Computed values

According to WC, Fe$_2$RuAl$_3$ in P4/mmm has a density of states N(E) averaged over approximately E$_F$ ± 0.2 eV of 0.934 states/eV per atom, a spin polarisation near the Fermi level of -50.15 % and a highest spin moment of any atom of 0.761 Bohr magnetons.
At the DFT-PBEsol level, ScSbSe in I4/mmm (remark: doubtful: the k-mesh, or the interpolation on it, may be too coarse) shows a density of states N(E) averaged over approximately E$_F$ ± 0.2 eV of 0.086 states/eV per atom.
At the DFT-HSE06 level, In$_2$TeSe in Ima2 (remark: doubtful: the cell and its end members may not have kept one structure) shows a mixing energy relative to InTe and InSe in the I4/mcm structure of 9.744 meV atom⁻¹.
According to DFT-HSE06, CuZn$_2$GaTe$_4$ in I-42m ((100) biaxial strain, ε = +0.8%) has a lattice constant c of 12.25 Å, a theoretical density of 5.631 g/cm^3, a ⟨d$_{NN}$⟩ of 2.629 Å, a minimum first-shell coordination distance d$_{min}$ of Ga of 2.648 Å, a longest center-to-vertex distance in the Ga coordination polyhedron of 2.648 Å and an out-of-plane strain ε$_⊥$ for the (100) orientation of -0.862 %.
According to DFT-r2SCAN, Gd$_2$B in R-3m has a density of states N(E) averaged over approximately E$_F$ ± 0.2 eV of 0.883 states/eV per atom, an average Fermi velocity of 2.408 10⁵ m/s, a spin polarisation near the Fermi level of -36.17 % and a highest spin moment of any atom of 7.032 Bohr magnetons.
According to PET-MAD-S 1.6 (machine-learned potential), ZrTi$_2$AlB in P4/mmm has an incompressibility of 123 GPa.
At the DFT-r2SCAN level, MgW$_2$Si$_2$ in P4/mbm shows an E$_f$ of -0.07 eV/atom.
At the N12 level, AuInAg$_2$ in P4/mmm shows a density of states N(E) averaged over approximately E$_F$ ± 0.2 eV of 0.264 states/eV per atom, a G$_H$ of 16.99 GPa, a polycrystalline Young's modulus (Hill) of 48.00 GPa, a second-order elastic constant C$_{11}$ of 105.4 GPa, a second-order elastic constant C$_{12}$ of 77.95 GPa and a second-order elastic constant C$_{13}$ of 91.35 GPa.